Computed values

* wurtzite gallium(III) nitride in P6₃mc, W interstitial defect (Wᵢ), charge +2, spin 1, about Cs symmetry, nucleus: W with 4 N at 1.96 to 2.54 Å and 1 Ga at 2.38 Å, part of the defect and with the most spin: DD-PBE0 on HSE06 geometries net spin on the atom (in its Voronoi cell) 1.446 electrons
* gas-phase dissociative ionization e⁻ + NbCl4(OSiMe3) → NbCl4⁺ + OSiMe3 + 2 e⁻: ωB97M-V//ωB97X-D3(BJ) (remark: not checked against measurements) thermochemical threshold energy at 0 K 11.89 eV
* cleavage of Al(CH₃)₃Br* into Al(CH₃)₃* + Br* on a D0₂₃ ZrAl₃(110) slab terminated by Al: rev-vdW-DF2 (remark: this method puts whole depositions too far uphill) reaction energy (each species adsorbed separately) -0.73 eV
* non-crystalline GeO₂, reaction Ge-O + CH3OH → Ge-OCH3 + H-O of one molecule with one Ge-O bond, at one 1.77 Å bond picked for a low product, with the attacked Ge bonded to 4 O, and the leaving O to 2 Ge at an angle of 111° to the bond: transition-state theory on r2SCAN+rVV10 (remark: not checked against measurements; a learned potential made the glass; other bonds change too; may be several orders of magnitude too high; the attacked bond doesn't fully break; no tunnelling or back reaction) log10 of the rate constant in s⁻¹ (once the molecule is beside the bond, 25 °C) -0.9, log10 of the rate per bond in s⁻¹ (in equilibrium with the gas at 1 bar, 25 °C) -0.9
* bare anatase TiO2(101), ordered monolayer of the sulfonic acid C10H5F17O3S (R-SO3H → RSO3* + H*, R = 1H,1H,2H,2H-perfluorodecyl, H* on a surface anion), 3.45 molecules per nm², 2 per cell: BEEF-vdW on rev-vdW-DF2 geometries (remark: not checked against measurements) reaction energy per molecule (from the uncoated surface and the gas, negative if favourable) -2.30 eV
* gas-phase ion-pair formation e⁻ + ZrF3(NMe2) → ZrF3⁻ + NMe2⁺ (rearranged) + e⁻: PBE0-D3(BJ)//ωB97X-D3(BJ) (remark: not checked against measurements) thermochemical threshold energy at 0 K 8.75 eV
* gaseous ScCl2(SH), name: dichloro(sulfanyl)scandium: G0W0@ωB97X-D3(BJ)//ωB97X-D3(BJ) (remark: not checked against measurements) binding energy of occupied level 1 (counted from the highest, with levels of like energy grouped) 10.4 eV, binding energy of occupied level 2 (counted from the highest, with levels of like energy grouped) 11.1 eV, binding energy of occupied level 3 (counted from the highest, with levels of like energy grouped) 11.9 eV, binding energy of occupied level 4 (counted from the highest, with levels of like energy grouped) 12.3 eV, binding energy of occupied level 5 (counted from the highest, with levels of like energy grouped) 12.7 eV, binding energy of occupied level 6 (counted from the highest, with levels of like energy grouped) 13.3 eV
* amorphous ternary oxide containing indium and zinc in a mole ratio of 1 to 3, In atom (bonded to 5 O; 3.63 Å from the defect) at an O vacancy holding two H (charge 0; as two H on metals; the missing O was bonded to 4 Zn; nearest metals Zn at 1.7 Å, Zn at 2.0 Å, Zn at 2.5 Å, Zn at 3.1 Å and Zn at 3.4 Å): r2SCAN (remark: such values missed their lab check, which had only other elements; a learned potential made the glass; includes a lasting rearrangement of the glass) quadrupole coupling C_Q of ¹¹⁵In -211 MHz, field-gradient asymmetry η 0.82
* W interstitial in a-Si₃N₄, charge +2, Fermi level at mid-gap, mean over cells' lowest sites: HSE06 on r2SCAN geometries (remark: not checked against measurements; a learned potential made the glass; the guest binds to a flaw of the glass in some cells; the glass settled further in some cells) solution energy (against a free W atom) -4.01 eV
* amorphous SiO2 with 4.1 F per nm², etch step (*O)SiF3 + CF3(g) → *OCF3 + SiF3(g) (CF3• breaking the last Si-O back bond, from the O side; once the site has reacted with 1 HF), at a site where one Si atom starts bonded to F at 1.56, F at 1.56, F at 1.57, O at 1.60 Å, 1.45 nm² cell: ωB97M-V//r2SCAN+rVV10 with a CCSD(T) cluster correction (remark: this method missed its lab check on barriers; includes a rearrangement after desorption; one patch of a glass that a learned potential made; one site of one small amorphous model; semilocal DFT tends to lower or remove radicals' barriers; the surface is metastable, as it has a lower form) overall barrier (largest rise from any state to a later one, desorption included) 2.82 eV
* monoclinic zirconium oxide, Ta-H pair (Ta_Zr–Hᵢ), charge +1, spin 1/2, about C1 symmetry, nucleus: Ta with 7 O at 2.06 to 2.20 Å and 1 H at 2.36 Å, part of the defect and with the most spin: DD-PBE0 on HSE06 geometries (remark: this charge is never the stable one) net spin on the atom (in its Voronoi cell) 0.645 electrons
* hydroxylated m-HfO₂(001) at a bridging OH coverage of 7.6 nm⁻², adsorbed product of the step O-H* + O-Hf(C5H5)(NMe2)2* → (O)2Hf(C5H5)(NMe2)* + HNMe2 (earlier: HfCp(NMe2)3 binds at O-H and loses NMe2 as HNMe2), coverage 0.95 per nm²: r2SCAN on r2SCAN+rVV10 geometries (remark: the product may have lower forms) shift of the vacuum level by the adsorbate (relative to the adsorbate-free surface) -0.56 eV
* gaseous InMe2(SH), name: dimethyl(sulfanyl)indium: G0W0@ωB97X-D3(BJ)//ωB97X-D3(BJ) binding energy of occupied level 1 (counted from the highest, with levels of like energy grouped) 9.4 eV
* ordered Hf₀.₅Zr₀.₅O₂ in Pc, O-O pair (Oᵢ–Oᵢ), polar orthorhombic phase, Hf and Zr in alternate (001) planes, charge +2, at a 3-fold site of O, C1 symmetry, atom: the O with the 2nd shortest nearest-neighbour distance of the defect's 3, with 1 O, 1 Hf and 1 Zr as neighbours: r2SCAN (remark: the structure may be metastable in r2SCAN) single-atom (Einstein) wavenumber (stiffest axis, with all other atoms held) 685 cm-1, single-atom (Einstein) wavenumber (middle axis, with all other atoms held) 660 cm-1, single-atom (Einstein) wavenumber (softest axis, with all other atoms held) 313 cm-1
* dissociation of adsorbed AlH(CH₃)₂ into adsorbed Al(CH₃)₂ and H on CH₃-precovered Al/Ir-terminated IrAl(110) (7.8 CH₃/nm²), 1.02 nm² cell: r2SCAN+rVV10//rev-vdW-DF2 (remark: this method puts whole depositions too far uphill; an adsorbed state may be short-lived) reaction energy (each species adsorbed separately) -0.96 eV
* chlorine at the site of an oxygen dangling bond backed by one Al near the a-Al₂O₃/ML MoS₂ interface, 0.3 Å into the amorphous Al2O3 from interface 2: HSE06+D3(BJ) (remark: one site in one model; includes a wider rearrangement of the stack; not checked against measurements) passivation reaction energy (negative if exothermic) exchanging atoms with Cl2 molecules and O2 molecules (Fermi level at mid-gap of monolayer MoS2) -0.48 eV